Calculated properties

CuIrS2 (space group R-3m)
functional: optB88-vdW
formation energy from the elements: -0.44 eV atom⁻¹

Mg₂PtO₄ (space group Cmmm)
functional: MACE-MPA-0 (machine-learned potential)
VRH shear modulus G: 54.92 GPa
Hill Young's modulus E_H: 141.1 GPa
ν_VRH: 0.284
polycrystalline longitudinal elastic wave velocity v_l: 5.362 km/s
v_t (polycrystal): 2.943 km/s
Debye temperature from elastic wave velocities: 432.6 K